Computed values

A C atom (bonded to 3 H and 2 Al) of intact adsorbed Al2Me6 on α-cristobalite SiO2(101) with 4.9 single silanols per nm² (coverage 0.61 per nm²) was studied in PBEsol ΔSCF on r2SCAN+rVV10 geometries (remark: its lab check passed, but had no case like this; partly dissociated, with a bond stretched by over 18%), where its binding energy E$_b$ of the carbon 1s level with respect to the vacuum level of the surface without adsorbates (calibrated to one measured line) equals 289.41 eV.
Within HSE06 ΔSCF on r2SCAN+rVV10 geometries, a C atom (in CH3AlCl; bonded to 3 H and Al) of the adsorbed product of the step N-H* + AlMe2Cl → N-AlMeCl* + CH4 on β-Si$_3$N$_4$(0001) (6.0 NH$_2$/nm², 6.0 NH/nm²) (coverage 0.67 × 10¹⁴ cm⁻²) (remark: its lab check passed, but had no case like this; the product may have lower forms) is found to have a binding energy E$_b$ of the carbon 1s level with respect to the vacuum level of the surface without adsorbates (calibrated to one measured line) of 287.36 eV.
A C atom (in C6H16N, which has no bond to the surface; bonded to 3 H and C; one of 3 alike) of reacted NEt3 (turned into C6H16N (with H from the slab, with no bond to the surface)) on Ru(0001) with 1 ML of H in fcc sites (coverage 0.99 × 10¹⁴ cm⁻²) was studied in r2SCAN ΔSCF on r2SCAN+rVV10 geometries (remark: its lab check passed, but had no case like this; other products may be lower; the hole is probably overscreened in this small cell; a charge-transfer final state, so the main line may lie higher), where its binding energy of the C 1s photoemission line (zero at the Fermi level, calibrated using one measured line) equals 286.31 eV.
Within r2SCAN ΔSCF on r2SCAN+rVV10 geometries, a C atom (in C2HF3O2; bonded to 2 O and C, and to Si of the surface) of reacted CF3COOH (inserted into a surface Si-Si bond) on OH/H-terminated Si(100)-(2×1) (one of each per dimer, all OH on the same side of the dimer row) (coverage 0.85 × 10¹⁴ cm⁻²) (remark: other products may be lower) is found to have a binding energy E$_b$ of the carbon 1s level with respect to the vacuum level of the surface without adsorbates (calibrated to one measured line) of 292.29 eV.
A C atom (bonded to 3 H and C) of intact adsorbed BuPO3H2 on HfO$_2$($\bar{1}$11) (monoclinic, hydroxylated, 2.3 terminal OH nm⁻² + 2.3 bridging OH nm⁻²) (coverage 0.76 × 10¹⁴ cm⁻²) was studied in r2SCAN ΔSCF on r2SCAN+rVV10 geometries (remark: its lab check passed, but had no case like this; at best metastable, as a reacted form is lower), where its binding energy E$_b$ of the carbon 1s level with respect to the vacuum level of the surface without adsorbates (calibrated to one measured line) equals 289.70 eV.
Within PBEsol ΔSCF on r2SCAN+rVV10 geometries, a C atom (bonded to 3 H and C; one of 8 alike) of intact adsorbed Ti(OiPr)4 on hydroxyl-terminated α-Al$_2$O$_3$(0001) at a bridging OH coverage of 15.3 nm⁻² (coverage 0.73 × 10¹⁴ cm⁻²) (remark: its lab check passed, but had no case like this) is found to have a binding energy E$_b$ of the carbon 1s level with respect to the vacuum level of the surface without adsorbates (calibrated to one measured line) of 289.40 eV.
A C atom (in CH3In; bonded to 3 H and In) of reacted InMe3 (split into CH3In (on Mo) and 2 × CH3 (on Mo)) on pristine Mo(110) (coverage 0.89 × 10¹⁴ cm⁻²) was studied in PBEsol ΔSCF on r2SCAN+rVV10 geometries (remark: its lab check passed, but had no case like this; other products may be lower; a charge-transfer final state, so the main line may lie higher), where its binding energy of the C 1s photoemission line (zero at the Fermi level, calibrated using one measured line) equals 283.66 eV.
A C atom (bonded to H and 2 C, and to Ir of the surface; one of 2 alike) of intact adsorbed Pt(MeCp)Me3 on bare Ir(111) (coverage 0.98 per nm²) was studied in RPBE ΔSCF on r2SCAN+rVV10 geometries (remark: its lab check passed, but had no case like this), where its binding energy of the C 1s photoemission line (zero at the Fermi level, calibrated using one measured line) equals 283.96 eV.